First-principles data

amorphous InGaZnO4 quenched at 3 K/ps, Zn atom (bonded to 4 O at 1.96 to 2.00 Å), defect-free, quenched sample 1 / r2SCAN with semicore states (remark: such values missed their lab check; a learned potential made the glass) / ⁶⁷Zn quadrupolar coupling constant C_Q: -17.1 MHz